With r²SCAN, we obtain for an O atom (bonded to 1 In, 1 Ga and 2 Zn; 3.94 Å from the defect) at interstitial H (charge -1; as H on metal; nearest metals In at 1.8 Å, In at 2.0 Å, Ga at 2.7 Å, Zn at 2.7 Å and Zn at 3.0 Å) in InGaZnO4 (amorphous) (remark: not checked against measurements; a learned potential made the glass; usually not the lowest form at this charge; includes a lasting rearrangement of the glass; without the cell's charged background, about 0.2 eV higher per unit of positive charge; with the core hole its sign may differ) an initial-state oxygen 1s core-electron binding energy minus its mean value in the film without defects of 0.27 eV and a change in the atom's initial-state O 1s binding energy on introducing the defect of 0.01 eV.